{"compound": "Sn6GaBi", "space_group": "P4/mmm", "method": "MACE-MPA-0 (machine-learned potential)", "V/N [Å³/atom]": 27.1}
{"compound": "TaNb2MoAs4", "space_group": "P1", "method": "DFT (PBEsol)", "V/N [Å³/atom]": 16.8}
{"compound": "CdZn4Se4Te", "space_group": "I-4m2", "method": "DFT (PBEsol)", "V/N [Å³/atom]": 24.6}
{"compound": "BaGaSnH", "space_group": "P3m1", "method": "MACE-MPA-0 (machine-learned potential)", "V/N [Å³/atom]": 24.3}
{"compound": "HfTiGe2O8", "space_group": "Imm2", "method": "hybrid DFT (HSE06)", "V/N [Å³/atom]": 10.3}
{"compound": "MgZn2Se3", "space_group": "P3m1", "method": "PET-MAD-S 1.6 (machine-learned potential)", "V/N [Å³/atom]": 23.9}
{"compound": "Co5RuNi6Cu3", "space_group": "P31m", "method": "PET-OMat-S (machine-learned potential)", "V/N [Å³/atom]": 11.2}
{"compound": "AuCu4", "space_group": "I4/mmm", "method": "DFT (r2SCAN)", "V/N [Å³/atom]": 12.8}
{"compound": "ScTiPd2", "space_group": "P4/mmm", "method": "DFT (PBEsol)", "V/N [Å³/atom]": 16.4}
{"compound": "AlIn3SbTe3", "space_group": "Immm", "method": "DFT (r2SCAN)", "V/N [Å³/atom]": 28.4}
{"compound": "ordered Rb0.5K2.5P", "space_group": "P3m1", "method": "hybrid DFT (HSE06)", "V/N [Å³/atom]": 36.1}
{"compound": "MnPd4Cu4", "space_group": "I4/mmm", "method": "DFT (r2SCAN)", "V/N [Å³/atom]": 13.4}
{"compound": "Pd4NiIn5", "space_group": "P4/mmm", "method": "r2SCAN+rVV10", "V/N [Å³/atom]": 16.8}
{"compound": "CaMnIrGe2", "space_group": "I-4m2", "method": "DFT (PBEsol)", "V/N [Å³/atom]": 17.2}
{"compound": "NbTa6W2", "space_group": "Immm", "method": "DFT (r2SCAN)", "V/N [Å³/atom]": 17.5}
{"compound": "NbPtCu", "space_group": "P-6m2", "method": "MACE-MPA-0 (machine-learned potential)", "V/N [Å³/atom]": 15.2}